| Crystal | Theory | Largest atomic magnetic moment [μB] | net magnetization [T] | Unsigned degree of spin polarisation at EF [%] | Energy of the lowest non-ferromagnetic order relative to the ferromagnetic state [meV per magnetic atom] |
|---|---|---|---|---|---|
| cubic perovskite BaVO3 | r2SCAN meta-GGA | 0.87 | 0.19 | 100 | 13 |